| compound | space group | method | principal EFG component V_zz at the Hf site [×10²¹ V/m²] | Hf-site field-gradient asymmetry parameter | Hf quadrupolar coupling magnitude [MHz] | frequency of the uppermost Hf NQR line [MHz] | principal EFG component V_zz at the Zr site [×10²¹ V/m²] | Zr-site field-gradient asymmetry parameter |
|---|---|---|---|---|---|---|---|---|
| HfZrZn | I4mm | DFT-r2SCAN | 0.11 | 0.00 | 8.96 | 1.92 | -0.53 | 0.00 |